Calculated properties

Task: estimate the r2SCAN+rVV10//rev-vdW-DF2 result for H2O* decomposition to OH* and H* on the (110) face of molybdenum carrying 2.3 acetylacetonate groups per square nanometer (1.75 nm² cell, acac: acetylacetonate) (remark: not checked against measurements; the layer rearranges into a lower form than its reference; the layer has a lower arrangement that the search missed).
Answer: surface reaction energy ΔE, each adsorbate in its own cell -1.27 eV

Q: What does optB88-vdW//rev-vdW-DF2 give for Al(C2H5)2(acac)* → Al(C2H5)2* + acac* over the Al-terminated Ni2Al3(10-11) slab (acac: acetylacetonate) (remark: this method puts whole depositions too far uphill)?
A: The surface reaction energy ΔE, each adsorbate in its own cell is 0.52 eV.